[r2SCAN+rVV10] amorphous La2O3/ZrO2-doped SiO2 (14.3 mol% La2O3 and 5.7 mol% ZrO2) (remark: a learned potential made the glass): harmonic heat capacity (100 K) = 0.216 J/(g K), harmonic heat capacity (150 K) = 0.320 J/(g K), harmonic heat capacity (200 K) = 0.403 J/(g K), harmonic heat capacity (250 K) = 0.470 J/(g K), harmonic heat capacity (300 K) = 0.525 J/(g K), harmonic heat capacity (400 K) = 0.607 J/(g K)
[r2SCAN+rVV10] a-Zr0.48Al0.31Hf0.21O1.14N0.47 (remark: a learned potential made the glass): harmonic heat capacity (500 K) = 0.500 J/(g K), harmonic heat capacity (600 K) = 0.519 J/(g K)
[r2SCAN+rVV10] amorphous Ge19Se49S32 (remark: a learned potential made the glass): harmonic heat capacity (500 K) = 0.385 J/(g K), harmonic heat capacity (600 K) = 0.389 J/(g K)
[r2SCAN+rVV10] amorphous C82H18 at 2.378 g/cm³ (remark: a learned potential made the glass): harmonic heat capacity (100 K) = 0.114 J/(g K), harmonic heat capacity (150 K) = 0.258 J/(g K), harmonic heat capacity (200 K) = 0.429 J/(g K), harmonic heat capacity (250 K) = 0.609 J/(g K), harmonic heat capacity (300 K) = 0.787 J/(g K), harmonic heat capacity (400 K) = 1.11 J/(g K)
[r2SCAN+rVV10] a-C0.72H0.28 (2.498 g/cc) (remark: a learned potential made the glass; the glass is under strong stress): harmonic heat capacity (500 K) = 1.42 J/(g K), harmonic heat capacity (600 K) = 1.66 J/(g K)
[r2SCAN+rVV10] amorphous B53Mg47 oxynitride with 45% N (remark: a learned potential made the glass): harmonic heat capacity (100 K) = 0.302 J/(g K), harmonic heat capacity (150 K) = 0.498 J/(g K), harmonic heat capacity (200 K) = 0.664 J/(g K), harmonic heat capacity (250 K) = 0.801 J/(g K), harmonic heat capacity (300 K) = 0.913 J/(g K), harmonic heat capacity (400 K) = 1.08 J/(g K)
[r2SCAN+rVV10] a-Bi2O3-Ta2O5 (50 mol% Ta2O5, balance Bi2O3) (remark: a learned potential made the glass): harmonic heat capacity (100 K) = 0.129 J/(g K), harmonic heat capacity (150 K) = 0.177 J/(g K), harmonic heat capacity (200 K) = 0.213 J/(g K), harmonic heat capacity (250 K) = 0.239 J/(g K), harmonic heat capacity (300 K) = 0.259 J/(g K), harmonic heat capacity (400 K) = 0.284 J/(g K)
[r2SCAN+rVV10] a-La2O3-Al2O3-BaO (26.4 mol% Al2O3 and 18.2 mol% BaO, balance La2O3) (remark: a learned potential made the glass): harmonic heat capacity (100 K) = 0.185 J/(g K), harmonic heat capacity (150 K) = 0.259 J/(g K), harmonic heat capacity (200 K) = 0.312 J/(g K), harmonic heat capacity (250 K) = 0.349 J/(g K), harmonic heat capacity (300 K) = 0.376 J/(g K), harmonic heat capacity (400 K) = 0.410 J/(g K)